DFT results

crystal	symmetry	system	functional	remark	result
MgCd2ZnSO3	Pm	+0.8% uniaxial strain along [010]	SevenNet-0 (machine-learned potential)	-	wavenumber of the lowest-lying optical phonon at the Brillouin zone centre (negative if imaginary) 59.73 cm-1
magnesium cadmium telluride (MgCd2Te3)	Cmc21, #36	uniaxial strain ε = -2.25% along [001]	DFT (r2SCAN)	-	wavenumber of the lowest-lying optical phonon at the Brillouin zone centre (negative if imaginary) 29.92 cm-1; average ε∞ 6.344; directionally averaged long-wavelength refractive index 2.519
WRu3Al2	P4/mmm	+2% biaxial strain in the (100) plane, other dimensions held	PET-OMat-S (machine-learned potential)	-	wavenumber of the lowest-lying optical phonon at the Brillouin zone centre (negative if imaginary) 91.83 cm-1
CaBiS2Br	C2/m, #12	-	PET-MAD-S 1.6+D3(BJ) (machine-learned potential)	-	wavenumber of the lowest-lying optical phonon at the Brillouin zone centre (negative if imaginary) 31.52 cm-1; average κL at room temperature 1.690 W m⁻¹ K⁻¹; directionally averaged lattice thermal conductivity at room temperature without isotope scattering 1.697 W m⁻¹ K⁻¹
PdAl2	Fm-3m	+6.75% shear strain between [110] and [001]	DFT (LDA)	-	wavenumber of the lowest-lying optical phonon at the Brillouin zone centre (negative if imaginary) 234.6 cm-1
manganese gold nitride (Mn3AuN)	Pm-3m, #221	-	DFT (r2SCAN)	not the ground state	wavenumber of the lowest-lying optical phonon at the Brillouin zone centre (negative if imaginary) 128.7 cm-1
PbMgSnSe3	Imm2	-	MACE-MPA-0 (machine-learned potential)	-	wavenumber of the lowest-lying optical phonon at the Brillouin zone centre (negative if imaginary) -63.34 cm-1
ordered Mg0.5Hg0.5SiP2	I-4, #82	-	DFT (r2SCAN)	-	wavenumber of the lowest-lying optical phonon at the Brillouin zone centre (negative if imaginary) 70.05 cm-1; average κL at room temperature 7.195 W m⁻¹ K⁻¹; in-plane (⊥ c) lattice thermal conductivity at room temperature 7.351 W m⁻¹ K⁻¹; c-axis lattice thermal conductivity at room temperature 6.883 W m⁻¹ K⁻¹; directionally averaged lattice thermal conductivity at room temperature without isotope scattering 7.288 W m⁻¹ K⁻¹
MgAlGaSnAs4	I-4, #82	P = 4 GPa	DFT (r2SCAN)	-	wavenumber of the lowest-lying optical phonon at the Brillouin zone centre (negative if imaginary) 68.81 cm-1
ordered Mg0.5Zn0.5Ti	P4mm, #99	-	MACE-MPA-0 (machine-learned potential)	doubtful: it relaxed to a cell whose proportions differ from the given one's by over 8%	wavenumber of the lowest-lying optical phonon at the Brillouin zone centre (negative if imaginary) 117.5 cm-1
3R-TaSe2	R3m	+1.5% shear strain between [1-100] and [11-20]	r2SCAN+D3(BJ)	-	wavenumber of the lowest-lying optical phonon at the Brillouin zone centre (negative if imaginary) 140.2 cm-1
cesium strontium bismuth bromide (CsSrBiBr6)	P312, #149	-	DFT (r2SCAN)	-	wavenumber of the lowest-lying optical phonon at the Brillouin zone centre (negative if imaginary) 13.83 cm-1; average ε∞ 2.890; directionally averaged long-wavelength refractive index 1.700; birefringence n∥ − n⊥ relative to the optic axis -0.093
D022 TaPd3	I4/mmm, #139	-1.5% biaxial strain parallel to (001)	DFT-PBEsol	-	wavenumber of the lowest-lying optical phonon at the Brillouin zone centre (negative if imaginary) 127.4 cm-1
Nb4Mo3Pt intermetallic	Pmmm, #47	-	hybrid DFT (HSE06)	-	wavenumber of the lowest-lying optical phonon at the Brillouin zone centre (negative if imaginary) 98.53 cm-1
Sr2PtCu3 intermetallic	R-3m, #166	-	hybrid DFT (HSE06)	-	wavenumber of the lowest-lying optical phonon at the Brillouin zone centre (negative if imaginary) 60.28 cm-1
BaNi3Ag2 intermetallic	P6/mmm, #191	-	DFT (r2SCAN)	-	wavenumber of the lowest-lying optical phonon at the Brillouin zone centre (negative if imaginary) 22.88 cm-1
Ga3AlNAs3	Pmm2, #25	-	DFT-PBEsol	-	wavenumber of the lowest-lying optical phonon at the Brillouin zone centre (negative if imaginary) 60.35 cm-1
ordered In0.5Ga0.5AlO3	R-3, #148	uniaxial strain ε = +1% along [0001]	DFT-PBEsol	-	wavenumber of the lowest-lying optical phonon at the Brillouin zone centre (negative if imaginary) 118.4 cm-1; average κL at room temperature 9.008 W m⁻¹ K⁻¹; in-plane (⊥ c) lattice thermal conductivity at room temperature 10.02 W m⁻¹ K⁻¹; c-axis lattice thermal conductivity at room temperature 6.991 W m⁻¹ K⁻¹; directionally averaged lattice thermal conductivity at room temperature without isotope scattering 9.027 W m⁻¹ K⁻¹
PtCo4Pd intermetallic	P2/m, #10	lattice parameters set to MnCo4Pd values	PET-OMat-S (machine-learned potential)	-	wavenumber of the lowest-lying optical phonon at the Brillouin zone centre (negative if imaginary) 87.57 cm-1
B2 MnRh	-	+2.4% biaxial strain parallel to (110)	DFT-PBEsol	-	wavenumber of the lowest-lying optical phonon at the Brillouin zone centre (negative if imaginary) 198.8 cm-1
BaAuIn3 intermetallic	I4mm, #107	+1% biaxial strain parallel to (110)	hybrid DFT (HSE06)	-	wavenumber of the lowest-lying optical phonon at the Brillouin zone centre (negative if imaginary) 47.43 cm-1
ZrTa3Al2C2	P3m1	-	PET-OMAD-S (machine-learned potential)	-	wavenumber of the lowest-lying optical phonon at the Brillouin zone centre (negative if imaginary) 62.04 cm-1
CrMoPt8	P4/m	-	DFT-PBEsol	-	wavenumber of the lowest-lying optical phonon at the Brillouin zone centre (negative if imaginary) 85.07 cm-1
Sr6ZrO8	Fm-3m	+1.5% uniaxial strain along [111]	DFT (r2SCAN)	-	wavenumber of the lowest-lying optical phonon at the Brillouin zone centre (negative if imaginary) 66.53 cm-1; average ε∞ 3.384; directionally averaged long-wavelength refractive index 1.840; birefringence n∥ − n⊥ relative to the optic axis 0.007